| Formula | Symmetry | Case | Functional | Remark | Result |
|---|---|---|---|---|---|
| tetragonal CdMnTe$_2$ | #123 | - | PBE | not the ground state | density of states within about 0.2 eV of the Fermi energy 0.297 states/eV per atom; Fermi velocity averaged over the Fermi surface 5.624 10⁵ m/s; DOS spin polarization near E$_F$ 49.06 %; arithmetic mean of the Voigt and Reuss shear moduli 23.38 GPa; isotropic Young's modulus in the Voigt–Reuss–Hill (VRH) scheme 60.53 GPa; maximum atom-resolved spin moment 4.420 Bohr magnetons |
| AgNb2O7Sc | I-4m2, No. 119 | at 2.5 GPa | PBEsol | - | cell parameter a 3.804 Å; lattice parameter c 20.47 Å; theoretical density 5.052 g/cc; mean NN distance 1.991 Å; mean distance d$_{avg}$ of the 12 nearest atoms from the Sc site 2.557 Å |
| hexagonal tantalum phosphide | #194 | under 2.5 GPa | PBEsol | - | average volume per atom 15.3 Å3/atom |
| TiW | P21/m | +1.5% biaxial strain in the (001) plane, other dimensions held | EAM (force field) | - | lowest Γ-point phonon frequency excluding acoustic modes (imaginary reported as negative) 91.82 cm^-1 |
| trigonal ordered VS$_{0.5}$Se$_{1.5}$ | #156 | - | HSE06 | - | maximum atom-resolved spin moment 1.131 Bohr magnetons |
| tetragonal Sn$_2$Al$_5$ | #139 | - | PBEsol | - | average volume per atom 19.5 Å3/atom |
| ZrTiSiGe | Pm | -1.6% uniaxial strain along [010] | r2SCAN | - | density of states within about 0.4 eV of the Fermi energy 0.372 states/eV per atom |
| WMoGeSi3 | Amm2 | -1.5% uniaxial strain along [001] | PBE | - | energy relative to the unstrained structure 4.411 meV per atom; uniaxial stress (tension positive) -6.905 GPa |